Computed values

Calculations on Pd5Cu2Te (space group #139) with r²SCAN yield a resistivity–mean free path product along the worst axis of 26.7 ×10⁻¹⁶ Ω m².
With r²SCAN, we obtain for La2CoIr4As3 (space group #115) a resistivity–mean free path product along the worst axis of 69.9 ×10⁻¹⁶ Ω m² and a spin polarization of the current of 35 %.
With r²SCAN, we obtain for Ti5CoSb2 (space group #140) a resistivity–mean free path product along the worst axis of 26.7 ×10⁻¹⁶ Ω m² and a spin polarization of the current of 7 %.
Calculations on Na3Cd3OsO8 (space group #166) with r²SCAN yield a resistivity–mean free path product along the worst axis of 305 ×10⁻¹⁶ Ω m² and a spin polarization of the current of 100 %.
Calculations on Mg5Rh6Ge (space group Immm) with r²SCAN yield a resistivity–mean free path product along the worst axis of 12.1 ×10⁻¹⁶ Ω m².
Calculations on Y8Ge3AsTe3 (space group #166) with r²SCAN+rVV10 yield a resistivity–mean free path product along the worst axis of 57.3 ×10⁻¹⁶ Ω m².
Calculations on Y2Hf5Ir3 (space group #36) with r²SCAN yield a resistivity–mean free path product along the worst axis of 54.5 ×10⁻¹⁶ Ω m².
With r²SCAN, we obtain for Ca2RhAu3Ge4 (space group #115) a resistivity–mean free path product along the worst axis of 24.1 ×10⁻¹⁶ Ω m².
With r²SCAN, we obtain for VFe2Ni (space group #123) a resistivity–mean free path product along the worst axis of 12.7 ×10⁻¹⁶ Ω m² and a spin polarization of the current of -48 %.
Calculations on Mn2Al13 (space group #2) with r²SCAN yield a resistivity–mean free path product along the worst axis of 26.0 ×10⁻¹⁶ Ω m².
With r²SCAN+rVV10, we obtain for BaSrPtSi (space group R3m) a resistivity–mean free path product along the worst axis of 79.9 ×10⁻¹⁶ Ω m².
Calculations on La2PtSi (space group #11) with r²SCAN yield a resistivity–mean free path product along the worst axis of 40.6 ×10⁻¹⁶ Ω m².
With r²SCAN, we obtain for Ca2SnSbN (space group #123) a resistivity–mean free path product along the worst axis of 26.8 ×10⁻¹⁶ Ω m².
With r²SCAN, we obtain for AuSb2P (space group #25) a resistivity–mean free path product along the worst axis of 15.4 ×10⁻¹⁶ Ω m².
With r²SCAN, we obtain for Np2N (space group #164) a resistivity–mean free path product along the worst axis of 16.3 ×10⁻¹⁶ Ω m².
Calculations on ZrTi3Nb3 (space group #11) with r²SCAN yield a resistivity–mean free path product along the worst axis of 19.4 ×10⁻¹⁶ Ω m².
With r²SCAN, we obtain for AgZn4Ga3 (space group #12) a resistivity–mean free path product along the worst axis of 11.2 ×10⁻¹⁶ Ω m².
Calculations on Mn7Ru6 (space group #5) with r²SCAN yield a resistivity–mean free path product along the worst axis of 55.7 ×10⁻¹⁶ Ω m².
Calculations on Ca3Pd12Bi (space group P4/mmm) with r²SCAN yield a resistivity–mean free path product along the worst axis of 22.1 ×10⁻¹⁶ Ω m².
Calculations on Ni4ZnSi (space group #12) with r²SCAN yield a resistivity–mean free path product along the worst axis of 9.87 ×10⁻¹⁶ Ω m².
Calculations on Ag6Ga2Sn (space group #15) with r²SCAN yield a resistivity–mean free path product along the worst axis of 21.6 ×10⁻¹⁶ Ω m².
With r²SCAN, we obtain for SrCa2YPt (space group #123) a resistivity–mean free path product along the worst axis of 41.0 ×10⁻¹⁶ Ω m².
Calculations on HfRuSi2 (space group #71) with r²SCAN yield a resistivity–mean free path product along the worst axis of 50.9 ×10⁻¹⁶ Ω m².
With r²SCAN, we obtain for YCo2Ga2 (space group P4/nmm) a resistivity–mean free path product along the worst axis of 26.5 ×10⁻¹⁶ Ω m².
With r²SCAN+rVV10, we obtain for Ba2Sr3Bi3 (space group #193) a resistivity–mean free path product along the worst axis of 493 ×10⁻¹⁶ Ω m² and a spin polarization of the current of -12 %.
With r²SCAN, we obtain for Ba2SrAl2Ge2 (space group #71) a resistivity–mean free path product along the worst axis of 478 ×10⁻¹⁶ Ω m².
With r²SCAN, we obtain for bismuth dioxide (BiO2) (space group #87) a resistivity–mean free path product along the worst axis of 69.4 ×10⁻¹⁶ Ω m².
With r²SCAN, we obtain for Ba2Mg4Zn3Al (space group P-4m2) a resistivity–mean free path product along the worst axis of 47.8 ×10⁻¹⁶ Ω m² and a spin polarization of the current of -1 %.
Calculations on SrMg2AuSn (space group #107) with r²SCAN yield a resistivity–mean free path product along the worst axis of 21.2 ×10⁻¹⁶ Ω m².
Calculations on Sr2Ni3CuGe2 (space group #156) with r²SCAN yield a resistivity–mean free path product along the worst axis of 259 ×10⁻¹⁶ Ω m².
With r²SCAN, we obtain for V6MoFe (space group #65) a resistivity–mean free path product along the worst axis of 8.40 ×10⁻¹⁶ Ω m² and a spin polarization of the current of 22 %.
Calculations on HfOsAs (space group #189) with r²SCAN yield a resistivity–mean free path product along the worst axis of 37.7 ×10⁻¹⁶ Ω m².